Task: estimate the r²SCAN ΔSCF result for an In atom (neighbours O at 2.02, 2.05, 2.06, 2.08 and 2.63 Å; nearest metal Ga at 3.14 Å) in InGaZnO4 in the amorphous state (quenched, defect-free, sample ID 7) (remark: not checked against measurements; a learned potential made the glass).
Answer: core-level In 3d binding-energy shift (relative to its element's mean in the defect-free film) -0.25 eV